Computed values

Crystal & Case & Functional & Remark & Stable charge with the Fermi level at the VBM of Si0.75Ge0.25 [e] & Stable charge with the Fermi level at the CBM of Si0.75Ge0.25 [e] \\
\hline
vacant Ge site near the interface between a SiO2 layer and the underlying Si0.75Ge0.25(001) held at the in-plane lattice constant of Si & 6.3 Å into the Si0.75Ge0.25 from interface 1, at a site bonded to 1 Ge + 3 Si & TASK & one site in one model; shallow levels aren't counted; a nearby site is lower; a lower state of another sort isn't counted & 0.00 & -2 \\
C on Si's site with added H near the interface of HfO2/SiO2 on Si0.75Ge0.25(001) strained to Si & 3.1 Å into the Si0.75Ge0.25 from interface 1, the upper (001) face of Si0.75Ge0.25 against SiO2 & DFT-HSE06 & one site in one model; shallow levels aren't counted & 0.00 & -1 \\
interstitial H near the interface of fully strained Si0.75Ge0.25 on Si(001) & 1.3 Å into the Si0.75Ge0.25 from interface 1, bonded to 2 Si at charge +1, bonded to 1 Si at charge -1 & HISS & one site in one model; shallow levels aren't counted; its depth differs with its charge & 1 & -1 \\